Calculated properties

r2SCAN+U shifted to the HSE06 gap run on CoV2O6 [Amm2, no. 38] finished: calculated absorption threshold measured from the band-gap energy = 0.13 eV, optical absorption edge at 10 μm⁻¹ (direct transitions only) = 3.18 eV, direct optical absorption coefficient α at λ = 589 nm = 0.00 per μm, photovoltaic efficiency limit of a 0.5 μm film from direct optical transitions = 7.4 %
r2SCAN+rVV10 shifted to the HSE06 gap run on C19H13N [P-1, no. 2] finished: n(0) = 1.95, ε_inf = 3.80, optical constant n at 589 nm = 2.04, optical birefringence (λ → ∞) = 0.256, birefringence Δn at 589 nm = 0.301, Abbe value = 13
r2SCAN+U run on Sr3CoNbO7 [Cm, no. 8] finished: m_e* = 0.47 m_e
r2SCAN run on Ca2MgZn4Si3 [P-4m2, no. 115] finished: mean Bader effective charge Q_B of Ca = 1.39 e, mean Bader effective charge Q_B of Mg = 1.50 e, mean Bader effective charge Q_B of Zn = -0.36 e, mean Bader effective charge Q_B of Si = -0.95 e
r2SCAN+rVV10 run on Rb2CaCdP2 [Ibam, no. 72] finished: 4p orbital population per Rb atom (occupied states) = 6.0, occupied Rb 4p band centre relative to the VBM = -11.82 eV, 4d orbital population per Cd atom (occupied states) = 10, occupied Cd 4d band centre relative to the VBM = -8.05 eV, 3p orbital population per P atom (occupied states) = 4.8, occupied P 3p band centre relative to the VBM = -1.09 eV
r2SCAN shifted to the HSE06 gap run on LiEuBS3 [Pnma] finished: n(0) = 2.29, ε_inf = 5.24, optical constant n at 589 nm = 2.76, optical birefringence (λ → ∞) = 0.037, birefringence Δn at 589 nm = 0.256, optical absorption edge at 1 μm⁻¹ (direct transitions only) = 2.02 eV
r2SCAN+rVV10 run on Zn2AsBr [I-42d, no. 122] finished: 3d orbital population per Zn atom (occupied states) = 10, occupied Zn 3d band centre relative to the VBM = -6.41 eV, 4s orbital population per As atom (occupied states) = 1.8, occupied As 4s band centre relative to the VBM = -10.15 eV, 4p orbital population per As atom (occupied states) = 4.7, occupied As 4p band centre relative to the VBM = -1.65 eV
r2SCAN run on La3MnC3 [Cmcm, no. 63] finished: maximum spin moment within an atomic sphere = 0.71 μ_B
r2SCAN+SOC run on TiSn2O6 [P42/mnm] finished: VB spin splitting = 0.00 meV, k-linear spin-splitting coefficient of the valence band = 0.00 eV Å, conduction-band spin splitting = 0.00 meV, conduction-band spin-splitting constant α = 0.00 eV Å
HSE06 run on K2BaMnV2O8 [P-3m1, no. 164] finished: calculated minimum vertical gap between the valence and conduction bands = 4.24 eV
r2SCAN run on Sr3Rh2 [Cmmm, no. 65] finished: ε_2^inter(0.5 eV) = 22, ε_2^inter(0.75 eV) = 20, ε_2^inter(1 eV) = 19, ε_2^inter(1.25 eV) = 19, ε_2^inter(1.5 eV) = 17, ε_2^inter(2 eV) = 16
r2SCAN+rVV10 run on BiPaTe4 [P2/m] finished: mean atoms-in-molecules (AIM) basin volume for Bi = 26.5 Å³, mean atoms-in-molecules (AIM) basin volume for Pa = 22.3 Å³, mean atoms-in-molecules (AIM) basin volume for Te = 44.2 Å³
r2SCAN+rVV10 run on Ba3Zr2Se7 [I4/mmm, no. 139] finished: modulus of rigidity (G) = 27.1 GPa, Young's modulus of elasticity = 70.2 GPa, Poisson ratio (ν) = 0.29, ρ = 5.27 g cm⁻³, bulk modulus under hydrostatic loading = 56.6 GPa, universal elastic anisotropy (A_U) = 0.63
r2SCAN+rVV10 run on CaLa2AlN [P4/mmm] finished: plasma frequency ω_p = 1.89 eV, v_F,rms = 3.24 ×10⁵ m/s, ρλ = 47.3 ×10⁻¹⁶ Ω m², minimum plasma energy ħω_p = 1.87 eV, maximum plasma energy ħω_p = 1.93 eV, ρ_0λ along the best axis = 45.3 ×10⁻¹⁶ Ω m²
r2SCAN shifted to the HSE06 gap run on Eu(BH4)2 [Fdd2, no. 43] finished: n(0) = 1.67, ε_inf = 2.79, optical constant n at 589 nm = 1.72, optical birefringence (λ → ∞) = 0.033, birefringence Δn at 589 nm = 0.043, Abbe value = 15
HSE06 run on C2H4O [P2_1/c, no. 14] finished: calculated minimum vertical gap between the valence and conduction bands = 7.52 eV, calculated E_gap with SO coupling = 7.39 eV
r2SCAN run on Mg2Ni6BC [Fm-3m, no. 225] finished: volume scaling exponent of the magnetic moment = 2.54, bulk modulus under hydrostatic loading = 174 GPa
r2SCAN run on Sc10Sn4N3 [I4/mmm, no. 139] finished: reflectance trough wavelength = 420 nm, R_min at the reflectivity dip = 38 %
r2SCAN run on LaNiPd2Ga4 [R-3m] finished: 4d orbital population per Pd atom (occupied states) = 9.2, normalized first moment of the occupied Pd 4d projected density of states about E_F = -3.75 eV, 4s orbital population per Ga atom (occupied states) = 1.1, normalized first moment of the occupied Ga 4s projected density of states about E_F = -6.87 eV, 4p orbital population per Ga atom (occupied states) = 2.1, normalized first moment of the occupied Ga 4p projected density of states about E_F = -3.57 eV
r2SCAN run on Y3Ag4Zn4 [Immm] finished: 4d orbital population per Y atom (occupied states) = 2.4, normalized first moment of the occupied Y 4d projected density of states about E_F = -1.97 eV, 4d orbital population per Ag atom (occupied states) = 9.8, normalized first moment of the occupied Ag 4d projected density of states about E_F = -5.14 eV, 3d orbital population per Zn atom (occupied states) = 10, normalized first moment of the occupied Zn 3d projected density of states about E_F = -7.37 eV
r2SCAN run on MgB [R-3m, no. 166] finished: main component V_zz of the EFG tensor at Mg = -0.40 ×10²¹ V/m², η of the EFG at Mg = 0.00, magnitude of the Mg quadrupole coupling constant = 1.93 MHz, highest-frequency Mg NQR line = 0.580 MHz, main component V_zz of the EFG tensor at B = 1.69 ×10²¹ V/m², η of the EFG at B = 0.00
r2SCAN+U shifted to the HSE06 gap run on CrAmO3 [Pnma] finished: refractive index at 589 nm for light polarized along a = 2.40, refractive index n_b at 589 nm = 2.53, refractive index along the c axis at 589 nm = 2.42
r2SCAN run on Ni3Ge2 [R-3m, no. 166] finished: main component V_zz of the EFG tensor at Ni = -3.80 ×10²¹ V/m², η of the EFG at Ni = 0.21, magnitude of the Ni quadrupole coupling constant = 14.9 MHz, highest-frequency Ni NQR line = 7.50 MHz
r2SCAN+rVV10 run on C8H2O3Br2 [P-1, no. 2] finished: second-order elastic constant C44 = 4.8 GPa, second-order elastic constant C55 = 16.3 GPa, second-order elastic constant C66 = 7.3 GPa, second-order elastic constant C14 = 0.7 GPa, second-order elastic constant C15 = -2.5 GPa, second-order elastic constant C16 = -6.5 GPa
r2SCAN+rVV10 run on C8H16BrCoN4O5 [P2_1/m, no. 11] finished: effective hole mass parallel to b = 1.7 m_e, hole effective mass along a = 3.1 m_e
HSE06 run on MgCd3(CO3)4 [R-3, no. 148] finished: calculated E_gap with SO coupling = 5.02 eV
r2SCAN run on GaNb3O9 [Pmc2_1, no. 26] finished: calculated VBM–CBM gap = 3.06 eV
r2SCAN run on Y3Co2Al5 [P4/mbm, no. 127] finished: volume scaling exponent of the magnetic moment = 6.07, bulk modulus under hydrostatic loading = 87.0 GPa
r2SCAN+rVV10 run on BaAgScSe3 [Pnma] finished: effective electron mass in the b direction = 0.41 m_e, electron effective mass along [100] = 1.2 m_e, effective electron mass in the c direction = 6.1 m_e
r2SCAN run on TiFeGa2 [P4/mmm] finished: absorption cross section per particle volume (C_abs/V) for a small sphere immersed in water, 400 to 700 nm = 15 μm²/μm³, absorption cross section per particle volume (C_abs/V) for a small sphere immersed in water, 700 to 1350 nm = 5.0 μm²/μm³
r2SCAN run on Ba2Pd2Sn [C2/c, no. 15] finished: magnitude of the Pd quadrupole coupling constant = 211 MHz, highest-frequency Pd NQR line = 63.2 MHz, main component V_zz of the EFG tensor at Sn = 4.23 ×10²¹ V/m², η of the EFG at Sn = 0.67
r2SCAN run on CaMgS2 [R-3m, no. 166] finished: modulus of rigidity (G) = 45.4 GPa, Young's modulus of elasticity = 112 GPa, Poisson ratio (ν) = 0.23, ρ = 2.63 g cm⁻³, bulk modulus under hydrostatic loading = 69.6 GPa, universal elastic anisotropy (A_U) = 0.01